Simulation summary

r2SCAN+rVV10 predicts that Ba2AlSnS5 (space group Cmc21) has an electronic DOS at the Fermi energy of 0.14 per eV per atom.
r2SCAN predicts that tetragonal Ni-Ag-Zn compound NiAgZn$_{2}$ (space group #123) has an electronic DOS at the Fermi energy of 0.33 per eV per atom.
r2SCAN predicts that orthorhombic Mg-Rh-In compound Mg$_{5}$Rh$_{6}$In (space group #71) has an absorptive part ε$_{2}$ of the interband dielectric function averaged from 800 to 2500 nm of 15.
HSE06 gives tetragonal Hf-Fe-Pd-Bi compound Hf$_{2}$FePdBi$_{2}$ (space group #122) a calculated band gap of 1.0 eV.
r2SCAN gives monoclinic Co-Ir compound Co$_{5}$Ir$_{3}$ (space group #15) a bulk elastic modulus of 257 GPa.
r2SCAN predicts that hexagonal Pd-Zr-In compound Pd$_{2}$ZrIn (space group #194) has an ε″ (interband, 0.5 eV) of 34, an ε″ (interband, 0.75 eV) of 36, an ε″ (interband, 1 eV) of 19, an ε″ (interband, 1.25 eV) of 13, an ε″ (interband, 1.5 eV) of 7.7 and an ε″ (interband, 2 eV) of 14.
HSE06 gives monoclinic calcium neptunium hafnium nitride Ca$_{2}$NpHfN$_{4}$ (space group #10) a calculated minimum direct band gap of 0.91 eV.
r2SCAN gives monoclinic Ag-Zn-Al compound Ag$_{2}$Zn$_{6}$Al (space group #15) an electronic DOS at the Fermi energy of 0.21 per eV per atom.
r2SCAN gives orthorhombic La-Fe-Ga compound LaFe$_{2}$Ga (space group #51) an elastic constant C$_{11}$ of 134 GPa, an elastic constant C$_{12}$ of 63.3 GPa, an elastic constant C$_{13}$ of 35.6 GPa, an elastic constant C$_{22}$ of 156 GPa, an elastic constant C$_{23}$ of 42.6 GPa and an elastic constant C$_{33}$ of 120 GPa.
r2SCAN predicts that tetragonal Ba-Rh-In compound BaRh$_{2}$In$_{2}$ (space group #139) has a ħω_p (intraband, unscreened) of 2.20 eV, an energy of the lowest-lying plasmon of 10.93 eV, a negative of the ratio of the real to the imaginary part of the permittivity at 633 nm of 0.43, a total solar absorptance of an opaque surface of 40 %, a luminous transmittance T$_{lum}$ for a 10 nm thin film of 32 % and a spectral extent of optical hyperbolicity of 0.00 eV.
r2SCAN predicts that MgIn2F4 (space group C2/c) has an electric field gradient V$_{zz}$ at Mg of -0.51 ×10²¹ V/m², an EFG asymmetry parameter η at the Mg site of 0.93, a Mg NQCC (absolute value) of 2.46 MHz, a Mg NQR frequency ν$_{NQR}$ (highest line) of 0.658 MHz, an electric field gradient V$_{zz}$ at In of -8.71 ×10²¹ V/m² and an EFG asymmetry parameter η at the In site of 0.42.
r2SCAN gives tetragonal Mg-Cu-Au compound Mg$_{4}$Cu$_{3}$Au (space group #123) an electronic DOS at the Fermi energy of 0.28 per eV per atom.